{"compound": "Hf-Nb-In compound HfNb4In", "space_group": "Cmmm", "method": "r2SCAN", "reflectance (450 nm) [%]": 48, "reflectance (550 nm) [%]": 57, "reflectance (633 nm) [%]": 60, "reflectance (650 nm) [%]": 60}
{"compound": "Hf-Ta-Al compound HfTa2Al2", "space_group": "P4/mbm", "method": "r2SCAN", "reflectance (450 nm) [%]": 46, "reflectance (550 nm) [%]": 44, "reflectance (633 nm) [%]": 43, "reflectance (650 nm) [%]": 43}
{"compound": "Hf-Nb-In compound HfNb2In", "space_group": "Imm2", "method": "r2SCAN", "reflectance (450 nm) [%]": 51, "reflectance (550 nm) [%]": 50, "reflectance (633 nm) [%]": 58, "reflectance (650 nm) [%]": 60}
{"compound": "Ca4Mg3Zn2", "space_group": "C2/m", "method": "r2SCAN", "reflectance (450 nm) [%]": 67, "reflectance (550 nm) [%]": 74, "reflectance (633 nm) [%]": 75, "reflectance (650 nm) [%]": 75}
{"compound": "copper aluminum selenide (CuAl2Se4)", "space_group": "I-42m", "method": "r2SCAN", "reflectance (450 nm) [%]": 15, "reflectance (550 nm) [%]": 11, "reflectance (633 nm) [%]": 11, "reflectance (650 nm) [%]": 11}
{"compound": "tin antimonide (Sn5Sb)", "space_group": "P6/mmm", "method": "r2SCAN", "reflectance (450 nm) [%]": 87, "reflectance (550 nm) [%]": 84, "reflectance (633 nm) [%]": 77, "reflectance (650 nm) [%]": 78}
{"compound": "Zr-Pd-Zn compound Zr2PdZn6", "space_group": "P-3m1", "method": "r2SCAN", "reflectance (450 nm) [%]": 51, "reflectance (550 nm) [%]": 52, "reflectance (633 nm) [%]": 57, "reflectance (650 nm) [%]": 59}
{"compound": "tantalum tungsten molybdenum boride (TaW2MoB4)", "space_group": "Pmm2", "method": "r2SCAN", "reflectance (450 nm) [%]": 51, "reflectance (550 nm) [%]": 54, "reflectance (633 nm) [%]": 57, "reflectance (650 nm) [%]": 59}
{"compound": "yttrium gold silicide (Y2AuSi)", "space_group": "Amm2", "method": "r2SCAN", "reflectance (450 nm) [%]": 47, "reflectance (550 nm) [%]": 48, "reflectance (633 nm) [%]": 51, "reflectance (650 nm) [%]": 50}
{"compound": "YAgAu2Ga2", "space_group": "P-3m1", "method": "r2SCAN", "reflectance (450 nm) [%]": 46, "reflectance (550 nm) [%]": 54, "reflectance (633 nm) [%]": 66, "reflectance (650 nm) [%]": 66}
{"compound": "Ti2Nb2VB6", "space_group": "Cmmm", "method": "r2SCAN", "reflectance (450 nm) [%]": 46, "reflectance (550 nm) [%]": 54, "reflectance (633 nm) [%]": 56, "reflectance (650 nm) [%]": 56}
{"compound": "barium palladium silicide (BaPd5Si2)", "space_group": "Immm", "method": "r2SCAN", "reflectance (450 nm) [%]": 50, "reflectance (550 nm) [%]": 52, "reflectance (633 nm) [%]": 53, "reflectance (650 nm) [%]": 54}
{"compound": "Nb-Ru-Au compound Nb6RuAu", "space_group": "Pm-3", "method": "r2SCAN", "reflectance (450 nm) [%]": 65, "reflectance (550 nm) [%]": 67, "reflectance (633 nm) [%]": 68, "reflectance (650 nm) [%]": 69}
{"compound": "MnPtAl", "space_group": "P63/mmc", "method": "r2SCAN", "reflectance (450 nm) [%]": 49, "reflectance (550 nm) [%]": 55, "reflectance (633 nm) [%]": 56, "reflectance (650 nm) [%]": 57}
{"compound": "Zr-Ir-Al compound Zr2IrAl", "space_group": "P21/m", "method": "r2SCAN", "reflectance (450 nm) [%]": 45, "reflectance (550 nm) [%]": 51, "reflectance (633 nm) [%]": 52, "reflectance (650 nm) [%]": 52}
{"compound": "yttrium zinc telluride (YZnTe2)", "space_group": "Amm2", "method": "r2SCAN+rVV10", "reflectance (450 nm) [%]": 37, "reflectance (550 nm) [%]": 35, "reflectance (633 nm) [%]": 33, "reflectance (650 nm) [%]": 33}